Calculated properties

Formula; Space group; Method; Bulk modulus [GPa]
triclinic MgGa₂O₃Se; P1; GGA-PBEsol; 76